According to harmonic transition-state theory on r2SCAN+rVV10//rev-vdW-DF2, the elementary step NH3* ⟶ NH2* + H* on a Rh(211) surface precovered with hexafluoroacetylacetonate at 1.7 nm⁻² (1.78 nm² cell, hfac: hexafluoroacetylacetonate) (remark: the same calculation in rev-vdW-DF2 missed its lab check on clean surfaces' barriers; the layer has a lower arrangement that the search missed; the search may have missed a lower arrangement of the layer; the slab's lower magnetic state isn't used) has a log10 of the forward rate constant in s⁻¹ at 200 °C of 1.5, a log10 of the forward rate constant in s⁻¹ at 300 °C of 3.5, a log10 of the forward rate constant in s⁻¹ at 400 °C of 4.9 and a log10 kb (s⁻¹ per site, unit coverages) at 300 °C of 2.5. At the harmonic transition-state theory on optB88-vdW//rev-vdW-DF2 level, the reaction Ir(C2H4)2(Cp)* + O* → Ir(cyclo[CCHCHCHCH])(C2H4)2* + OH* on Ir(211) precovered with 7.7 O per nm² (surface cell area 1.82 nm²) (remark: the same calculation in rev-vdW-DF2 missed its lab check on clean surfaces' barriers; the barrier may be too high, as the path starts above the reactants' lowest state; may be too fast, as any rise to the separated fragments isn't counted) shows a log10 k_fwd (s⁻¹ per site, unit coverages) at 200 °C of 1.1, a log10 k_fwd (s⁻¹ per site, unit coverages) at 300 °C of 3.2 and a log10 k_fwd (s⁻¹ per site, unit coverages) at 400 °C of 4.6. At the harmonic transition-state theory on rev-vdW-DF2 level, HCHO* → HCO* + H* on Mo(110) precovered with 6.2 I/nm² (surface cell area 1.12 nm²) (remark: this method missed its lab check on clean surfaces' barriers) shows a log10 of the forward rate constant in s⁻¹ at 200 °C of 10.4, a log10 of the forward rate constant in s⁻¹ at 300 °C of 10.9, a log10 of the forward rate constant in s⁻¹ at 400 °C of 11.3 and a log10 kb (s⁻¹ per site, unit coverages) at 300 °C of 4.6. At the harmonic transition-state theory on r2SCAN+rVV10//rev-vdW-DF2 level, the step in which adsorbed Ru(CH2CHCH2)2 and adsorbed O react to give adsorbed Ru(CH2CHCH2) and adsorbed CH2CHCH2O on Ru(0001) (remark: the same calculation in rev-vdW-DF2 missed its lab check on barriers; the saddle is only one stage's, and another may be higher; a lower path, on which other bonds change too, may exist; the barrier may be far too high, as the path may not begin at the reactant's lowest pose; DFT didn't follow the whole path) shows a log10 k_fwd (s⁻¹ per site, unit coverages) at 200 °C of -17.1, a log10 k_fwd (s⁻¹ per site, unit coverages) at 300 °C of -11.6, a log10 k_fwd (s⁻¹ per site, unit coverages) at 400 °C of -7.8 and a log10 kb (s⁻¹ per site, unit coverages) at 300 °C of -2.5.